We ran RPBE//r2SCAN+rVV10 on the reaction H* + H* → H2(g) (recombinative desorption) with one atom from each of two neighbouring top atoms that aren't dimerised (GeH-H and GeH-H) on H-covered Si(001)-2×1, with its top layer of Ge (in-plane supercell area 2.36 nm²) (remark: not checked against measurements) and found that its reaction energy ΔE_r to the isolated products is -0.36 eV, its energy of reaction to the adsorbed products (desorption not included) is -0.34 eV and its product desorption energy is -0.02 eV.
We ran ωB97M-V//ωB97X-D3(BJ) on the gas-phase dissociation MoMeCl⁺ → MoCl⁺ + CH3 (remark: not checked against measurements) and found that its dissociation energy D_0 is 2.34 eV.
We ran HSE06-D3(BJ)//r2SCAN+rVV10 on the reaction N-H* + HfCp2Cl2 → N-Hf(C5H5)2Cl* + HCl (HfCp2Cl2 = dichlorobis(cyclopentadienyl)hafnium) at a full inhibitor layer of acetic acid (bound by AcOH + NH2* → C2H3O2* + NH3; 4.3 per nm²), less one molecule per cell, on a-Si3N4 with an areal density of 4.3 per nm² for NH2 and 4.3 per nm² for NH (in-plane cell area 1.16 nm²) (remark: not checked against measurements; its edge-sharing tetrahedra may be unusually reactive; one patch of a glass that a learned potential made; the slab has a lower form) and found that its E_TS − E(separated reactants) is 2.06 eV, its E_a from the adsorbed state is 3.17 eV, its increase in TS energy caused by the inhibitor, relative to the uninhibited surface, each at its best site is 2.26 eV and its net reaction energy with reactants and products at infinite separation is 0.92 eV.
When the aqueous equilibrium C4H5O6⁻ ⇌ C4H4O6²⁻ + H⁺ (ligand, in any protonation state: L-tartrate) is calculated with ωB97M-V/SMD//B3LYP-D4 with no outer waters and a literature proton hydration energy (remark: this method missed its lab check; the method's mean absolute error on like measurements is 3.0 log units), the pK_a at 25 °C is 4.0 and the ΔG° of reaction at 25 °C is 22.9 kJ mol⁻¹.
We ran r2SCAN meta-GGA on the (307)[010] symmetric tilt grain boundary in MoSi2 with the C11b structure and found that its distance from the centre of the largest interstitial void to the nearest atomic nucleus is 2.10 Å.
When perovskite-phase PbTiO3 ((001) film at +2% biaxial strain, space group Amm2) is calculated with DFT (PBEsol) (remark: not checked against measurements), the lowest Γ-point optical phonon frequency (20-atom cell, no LO-TO splitting) is 38 cm⁻¹ and the maximum zone-center optical frequency ω_max for the 20-atom cell excluding LO-TO splitting is 784 cm⁻¹.
When a Ga atom (bonded to 5 O; 3.05 Å from the defect) at an O vacancy holding one H (charge +1; as H on metal; the missing O was bonded to 3 Ga; nearest metals Ga at 1.8 Å, Ga at 2.0 Å, Ga at 2.3 Å, Ga at 3.1 Å and Ga at 3.2 Å) in amorphous Ga2O3 (a-Ga2O3) is calculated with r2SCAN meta-GGA (remark: not checked against measurements; a learned potential made the glass; without the cell's charged background, about 0.2 eV higher per unit of positive charge; with the core hole its sign may differ), the initial-state ΔBE(Ga 1s) vs. the Ga mean in the defect-free film is 0.34 eV and the initial-state chemical shift of the Ga 1s XPS binding energy from the same atom's defect-free value is 0.21 eV.
When an ordered monolayer of the sulfonic acid C10H5F17O3S (R-SO3H → RSO3* + ½ H2, R = 1H,1H,2H,2H-perfluorodecyl) on bare W(110) substrate (surface density 2.36 molecules per nm², 1 in each cell) is calculated with rev-vdW-DF2, the count of tail torsion angles in the gauche state is 0 per cell, the average number of bonds formed with the substrate is 3 per molecule and the mean d(O_mol–W_surf) is 2.24 Å.